Simulation summary

We ran GW (G0W0@PBE) on ordered Cd$_{0.5}$Zn$_{0.5}$F$_{2}$ in Cmmm and found that its computed E$_{g}$ is 6.0 eV.
When TaNb3N4 in C2 (+2.25% shear strain between [100] and [001]) is calculated with rVV10 (remark: doubtful: the k-points may have missed a band edge, or a crossing of bands), the electron band mass is 0.53 m_0.
When RbIn$_{3}$Se$_{2}$ in P6/mmm is calculated with DFT-r2SCAN, the density of electronic states g(E) within roughly 0.2 eV on either side of the Fermi level is 0.296 states/eV per atom.
When Nb$_{6}$AlAs in Pm$\bar{3}$ is calculated with PBE+D2 (remark: doubtful: it includes the strain energy of another functional's geometry), the heat of formation is -0.3 eV atom⁻¹.
We ran DFT-HSE06 on YAgOS in I$\bar{4}$m2 (at 6 GPa) and found that its computed E$_{g}$ is 1.0 eV.
When AlB5N6 in Cm (+1.6% biaxial strain in the (001) plane) is calculated with DFT (LDA), the strain energy per atom is 8.512 meV/atom and the half-trace of the in-plane stress tensor (compression negative) is 13.20 GPa.
When MoReS$_{2}$Te$_{2}$ in P3m1 (+0.8% uniaxial strain along [0001]) is calculated with vdW-DF2, the density of electronic states g(E) within roughly 0.2 eV on either side of the Fermi level is 0.450 states/eV per atom.
When cubic perovskite KMnF3 in Pm-3m is calculated with DFT-PBEsol (remark: not the ground state), the heat of formation is -2.5 eV atom⁻¹.